| crystal | symmetry | system | theory | result | measured |
|---|---|---|---|---|---|
| L12 Fe3Ge | - | Mg substituting for Fe, substituted fraction x = 1/24 | hybrid DFT (HSE06) | mean density of states in a window of roughly ±0.4 eV centred on E_F 0.303 states/eV per atom; spin polarization near the Fermi level -34.39 %; net μ_spin per cell 65.09 Bohr magnetons; largest local spin magnetic moment μ_spin 3.052 Bohr magnetons | - |
| C3 In2 N3 Ti8 | P-3m1, No. 164 | W substituting for Ti (next to 6 C), doped with 3.12% tungsten | DFT-PBEsol | mean density of states in a window of roughly ±0.4 eV centred on E_F 0.357 states/eV per atom | - |
| MgNiAu6 | P4/mmm | neutral Au-on-Ni antisite, 32-atom cell | hybrid DFT (HSE06) | mean density of states in a window of roughly ±0.4 eV centred on E_F 0.283 states/eV per atom | - |
| Ni3 Ru1 Si4 Ti4 | Pm, No. 6 | - | WC | mean density of states in a window of roughly ±0.4 eV centred on E_F 0.700 states/eV per atom | - |
| Nb1 W3 | Fm-3m, No. 225 | - | HISS | mean density of states in a window of roughly ±0.4 eV centred on E_F 0.324 states/eV per atom | - |
| Pd2CuAs | Fm-3m | neutral Cu-on-As antisite, 32-atom cell | rev-vdW-DF2 | mean density of states in a window of roughly ±0.4 eV centred on E_F 0.466 states/eV per atom | - |
| B2 CoFe | - | - | BEEF-vdW | mean density of states in a window of roughly ±0.4 eV centred on E_F 0.845 states/eV per atom; spin polarization near the Fermi level -66.48 %; largest local spin magnetic moment μ_spin 2.788 Bohr magnetons | ordered moment 2.9 μB (for Fe, ordered alloy, neutron diffraction and magnetometer) |
| Co4 Ti3 V1 | P4/mmm, No. 123 | Ta substituting for Ti (14-fold site), substituted fraction x = 1/12 | DFT-PBEsol | mean density of states in a window of roughly ±0.4 eV centred on E_F 1.158 states/eV per atom; spin polarization near the Fermi level 19.31 %; net μ_spin per cell 17.47 Bohr magnetons; largest local spin magnetic moment μ_spin 1.116 Bohr magnetons | - |
| Zr4C2SbAs | P-6m2 | neutral O interstitial, 32-atom cell | MS0 | mean density of states in a window of roughly ±0.4 eV centred on E_F 0.388 states/eV per atom | - |
| La1 Mg2 Zn3 | P6/mmm, No. 191 | - | r²SCAN+SOC | mean density of states in a window of roughly ±0.4 eV centred on E_F 0.407 states/eV per atom | - |
| Mg1 Ni2 Si2 | I4/mmm, No. 139 | In substituting for Si, substituted fraction x = 1/10 | DFT (LDA) | mean density of states in a window of roughly ±0.4 eV centred on E_F 0.484 states/eV per atom | - |
| Ca1 Si3 Zn4 | P4/mmm, No. 123 | neutral Si vacancy defect (8-fold site), 32-atom supercell | r²SCAN+D3(BJ)-ATM | mean density of states in a window of roughly ±0.4 eV centred on E_F 0.201 states/eV per atom | - |